Simulation summary

Pt₄Sc₅Mg [P4/mmm, tetragonal], neutral Sc vacancy (site 2 of 3), periodic cell with 40 atoms by vdW-DF2 (remark: doubtful: a label or description may not fit the structure that was computed) => density of states within about 0.4 eV of the Fermi level 0.792 states/eV per atom
Al₅CoTaTi₃ [P4mm, tetragonal], neutral Al-on-Ti antisite defect (site 2 of 3), periodic cell with 40 atoms by r2SCAN-L => density of states within about 0.4 eV of the Fermi level 0.659 states/eV per atom
ordered Hf₀.₆Ti₀.₄Se₁.₈Te₀.₂ [P3m1, trigonal], Nb atom occupying a Hf lattice site (site 1 of 3), on 1 of 9 sublattice sites by rVV10 => density of states within about 0.4 eV of the Fermi level 0.348 states/eV per atom
ordered Mg₂.₅Zn₀.₅Ag [Pbam, orthorhombic], neutral Ag vacancy, periodic cell with 32 atoms by HSE => density of states within about 0.4 eV of the Fermi level 0.257 states/eV per atom
Mg₅Ca₂As₃N₂ [I4/mmm, tetragonal], Si atom occupying an As lattice site (12-fold site), on 1 of 12 sublattice sites by r²SCAN => density of states within about 0.4 eV of the Fermi level 0.396 states/eV per atom
Pd₃PtTe₂Se₆ [P1, triclinic] by DFT-LDA => density of states within about 0.4 eV of the Fermi level 0.416 states/eV per atom
Zr2Ta2WC5 [Cm] by HSE => density of states within about 0.4 eV of the Fermi level 0.238 states/eV per atom
Al₄Au₃MgSr₂ [P-4m2, tetragonal] by r²SCAN => density of states within about 0.4 eV of the Fermi level 0.466 states/eV per atom